Computed values

triclinic VCuBr4 in P-1 / r2SCAN+U+rVV10 / energy of formation -0.8 eV/atom
RbTcF4 in C2/c / r2SCAN+rVV10 / energy of formation -2.5 eV/atom
rhombohedral GaScS2 in R-3m / r²SCAN / volume 21 Å³/atom
monoclinic AuPd2Co2 in C2/m / GGA-PBE / computed band gap 0.0 eV
Si6C8N3F15 in P3 / GGA-PBEsol / density 2.14 g/cm³
rhombohedral Sr3Sb2O8 in R-3m / r²SCAN / energy of formation -2.3 eV/atom
Pb2AlTaO6 in Fm-3m / HSE / computed least direct gap 3.76 eV
monoclinic TlBS3 in P2_1/c / r²SCAN / net moment 0.0 μB/atom
orthorhombic Sn2LiTe3 in Immm, nonmagnetic calculation / r²SCAN / energy of formation -0.5 eV/atom
tetragonal Sn2Co4TaSc in P4/mmm / r²SCAN / lead of parallel spins with both orders on one structure 119.6 meV per magnetic atom / change of the lead of parallel spins for each 1% more volume -2.43 meV per magnetic atom / excess volume of parallel spins over the opposed order -0.79 % / size of the moments with parallel spins over that in the opposed order 0.99
cubic Be2PdMn in Fm-3m / r²SCAN / net moment 0.9 μB/atom
orthorhombic Ir2NiW in Cmcm / r²SCAN / net moment 0.2 μB/atom
monoclinic Ru3As4Te2 in P2_1/c / r²SCAN / bulk modulus 140 GPa
cubic ZnNi2Sb in Fm-3m / r²SCAN / energy of formation -0.1 eV/atom
B4P2O11 in Cm / r²SCAN / volume 15 Å³/atom
AgPdCrF6 in P2/m / r2SCAN+U / computed least direct gap 1.44 eV